DFT results

crystal	system	method	remark	onset of the O K-edge absorption (where the cross-section reaches 0.25 Mb) [eV]	centroid of the O K-edge absorption (over 528 to 548 eV) [eV]	peak energy of the O K-edge absorption (1st of 4 peaks) [eV]	peak energy of the O K-edge absorption (2nd of 4 peaks) [eV]	peak energy of the O K-edge absorption (3rd of 4 peaks) [eV]	peak energy of the O K-edge absorption (4th of 4 peaks) [eV]
non-crystalline InGaZnO4	O atom (neighbours Zn at 1.86 Å (which has 4 O), Ga at 2.03 Å (6 O), Zn at 2.11 Å (5 O), In at 2.24 Å (6 O)), defect-free, quenched sample 7, 1 eV broadening, energy scale calibrated to ZnO's measured peak	r2SCAN with half a core hole	such values missed their lab check; a learned potential made the glass	532.12	538.88	534.7	538.0	539.6	547.3